{"formula": "NiCu", "case": "film with its surfaces parallel to the (100) planes, ≈8-Å-thick layer, film plane {111} in the underlying cubic frame", "xc": "WC", "near-Fermi-level density of states (DOS, window half-width ≈ 0.2 eV) [states/eV per atom]": 1.171, "DOS spin polarization near EF [%]": -52.95, "maximum site-projected spin moment [μB]": 0.314}
{"formula": "rock-salt titanium nitride(001) surface", "sg": "Fm-3m, No. 225", "case": "4.2 Å thin film", "xc": "GGA-PBE", "near-Fermi-level density of states (DOS, window half-width ≈ 0.2 eV) [states/eV per atom]": 0.572}
{"formula": "trigonal Co2PtSi6(10-10) surface", "sg": "P-3m1, No. 164", "case": "6.6 Å thin film", "xc": "r²SCAN", "near-Fermi-level density of states (DOS, window half-width ≈ 0.2 eV) [states/eV per atom]": 0.464}
{"formula": "rhombohedral MgSiTe3", "sg": "R3m, No. 160", "xc": "rVV10", "near-Fermi-level density of states (DOS, window half-width ≈ 0.2 eV) [states/eV per atom]": 0.505}